{"formula": "bare Al(111)", "case": "ordered monolayer of the phosphonic acid C11H25O3P (R-PO(OH)2 → RPO3H* + ½ H2, R = undecyl), 3.63 molecules per nm², 1 per cell", "xc": "rev-vdW-DF2", "number of gauche defects in the chains [per cell]": 0, "average number of bonds between adsorbate and surface, Nb [per molecule]": 2, "bond length ⟨r(O_mol–Al_surf)⟩ [angstrom]": 1.94}